First-principles data

* rhombohedral Sc$_{3}$Y$_{5}$As$_{2}$P$_{6}$ (space group R-3m): r2SCAN meta-GGA crystal density 4.346 g/cm3, ⟨d$_{NN}$⟩ 2.769 Å, lattice constant a 7.910 Å, c lattice constant 19.35 Å, average nearest-neighbor distance around As (CN = 6) 2.797 Å, average nearest-neighbor distance around P (CN = 6) 2.796 Å
* rhombohedral ordered RhAsTe$_{0.75}$Se$_{0.25}$ (space group R3): HSE06 hybrid DFT crystal density 8.546 g/cm3, ⟨d$_{NN}$⟩ 2.504 Å, lattice constant a 8.614 Å, c lattice constant 10.64 Å, average nearest-neighbor distance around Te (CN = 4) 2.597 Å, average nearest-neighbor distance around Se (CN = 4) 2.548 Å